According to optB88-vdW, GaAlNAs [P-4m2] (on the lattice of GaAlNP) has a DOS near E_F (about ±0.2 eV) of 0.122 states/eV per atom.

At the r2SCAN meta-GGA level, Ca2LaRuO6 [P-1] (using the Ba2LaRuO6 cell parameters) (remark: doubtful: the cells may differ in a second way, such as a distortion that only some of them made, so their differences needn't come from the stated change; without LO-TO splitting) shows an ω_max(Γ) of 620 cm-1.

At the DFT (PBEsol) level, Be4TeO3 [P-43m] shows a Debye temperature from elastic constants of 528.2 K.

At the rVV10 level, NaGaSTe [P-3m1] shows a cell volume per atom of 27.5 Å³ per atom.

According to MACE-MPA-0 (machine-learned potential), Ta3Ir2NiZnAl2 [Amm2] has an incompressibility of 203 GPa.

According to r2SCAN meta-GGA, niobium diantimonide [Immm] has an enthalpy of formation of 0.36 eV/atom.

At the DFT (PBEsol) level, KGaF4 [P4/mmm] (remark: doubtful: two programs disagree under PBEsol) shows a harmonic mean of the directional hole effective masses of 4.356 m₀.

At the HSE06+D3 level, TlCl2Br [Cm] shows a cell volume per atom of 30.9 Å³ per atom.